crystal; system; method; remark; TS distance between the H and N atoms that become bonded [Å]; TS distance between the W and O atoms that become bonded [Å]; transition-state interatomic distance of the O–H bond broken in the reaction [Å]; transition-state interatomic distance of the W–N bond broken in the reaction [Å]; minimum possible magnitude of the imaginary frequency at the saddle point [cm⁻¹]
OH-covered a-SiO2 with 4.1 OH nm⁻²; "reaction O-H* + O-W(NtBu)2(NMe2)* → (O)2W(NtBu)2* + HNMe2 (later ligand exchange; following O-H* + W(NtBu)2(NMe2)2 → O-W(NtBu)2(NMe2)* + HNMe2; the grafted W is bonded to one O of the surface), surface cell area 1.45 nm²"; r2SCAN+rVV10; one patch of a glass that a learned potential made; 1.11; 3.01; 1.42; 2.12; 64